PBEsol gives the band of the C-H stretch of CH bonded to two C and Ru (the higher in wavenumber of 2 such; 8 modes per cell) at the reacting site after the step RuCp2 → C10H9Ru* + H* (RuCp2 dissociates at a C-H bond of a ring) on Ir(111) covered by a quarter monolayer of fcc-hollow O in a (2×2) structure (1.0 nm² cell) (remark: not checked against measurements; the product may have lower forms) a per-cell infrared absorption intensity for light polarized normal to the surface of 8.2 km/mol.
r2SCAN predicts that S diffusing interstitially in zirconium disilicide (ZrSi2) in Cmcm (at rest S takes a site of Si and pushes that atom out, at the highest saddle for diffusion along [100], S next to 4 Si and 3 Zr, host Si displaced off the lattice sites) has a partial charge on sulfur from Bader analysis of -1.18 e and a S Bader volume of 19.1 Å3.
rev-vdW-DF2 predicts that C2H5 on acac-precovered Rh(111) (1.9 acac/nm²) (1.57 nm² cell, acac: acetylacetonate) has a net charge of the adsorbed species by Bader analysis of -0.08 e, a ΔΦ (after minus before adsorption) of -0.05 eV and a highest harmonic wavenumber of the adsorbate of 3004 cm^-1.
HSE06 ΔSCF on r2SCAN+rVV10 geometries predicts that an N atom (bonded to N and O) of intact adsorbed N2O on monoclinic HfO2 with a fluorinated (001) face carrying bridging fluorine at an areal density of 7.6 nm⁻² (coverage 0.95 per nm²) (remark: its lab check passed, but had no case like this; one of several forms of this termination; the surface is metastable, as it has a lower form; less sure, as electrons probably drifted into a level that the hole pulls down) has a binding energy Eb of the nitrogen 1s level with respect to the vacuum level of the surface without adsorbates (calibrated to one measured line) of 412.19 eV.
r2SCAN on r2SCAN+rVV10 geometries predicts that HfS2 (P-3m1) with Cl on 2.08% of the S sites (6.2×10²⁰ cm⁻³) (bulk layered crystal, periodic array of neutral dopants, at the undoped r2SCAN+rVV10 lattice, no spin-orbit coupling) (remark: not checked against measurements) has a doping-induced shift of the lowest level of the split conduction band edge of -0.060 eV, an unfolded spectral weight of the lowest component of the split conduction band minimum of 28 %, a shift of the second-lowest split CBM level upon doping of -0.012 eV, an unfolding weight of the second CBM sublevel in order of increasing energy of 62 %, a shift ΔE of the third-lowest CBM-derived level upon doping of 0.141 eV and a spectral weight of the third-lowest component of the split conduction band edge of 9 %.
harmonic transition-state theory on RPBE//rev-vdW-DF2 gives HF* decomposition into F* and H* on the Si-terminated (112) surface of the tetragonal polymorph of MoSi2 precovered with 16.9 F atoms per nm² (1.24 nm² cell) (remark: the surface itself rearranges; the layer has a lower arrangement that the search missed; the barrier may be too high, as the path starts above the reactants' lowest state; the layer rearranges into a higher form than its reference, and a lower one may exist; may include a further rebuilding of the surface) a log10 of the forward rate constant in s⁻¹ at 200 °C of -3.2, a log10 of the forward rate constant in s⁻¹ at 300 °C of -0.7 and a log10 of the forward rate constant in s⁻¹ at 400 °C of 1.1.
HSE06 on r2SCAN+rVV10 geometries gives orthorhombic antipolar Hf0.5Zr0.5O2 (space group No. 61, Pbca) containing barium on 3.12% of its cation sites and charge-balancing oxygen vacancies on 1.56% of its O sites (clamped to the polar phase's (001) plane at +1% biaxial strain, in its own lowest orientation, one quasi-random Zr16Hf15BaO63 cell) (remark: not checked against measurements) a calculated electronic band gap (counting any defect levels) of 5.51 eV.
HSE06 predicts that an O atom (bonded to 2 Al at 1.78 to 1.92 Å and 2 Zn at 2.02 to 2.15 Å; 2.7 Å from the defect's centre; 0.2 Å into the amorphous Al2O3 from the interface) at an O vacancy with added F (charge +1; 2.1 Å into the amorphous Al2O3 from the interface) in a stack of amorphous Al2O3 film on amorphous InGaZn4O7 (remark: one small model of the interface) has an O IAO charge (ground state) of -1.05 e.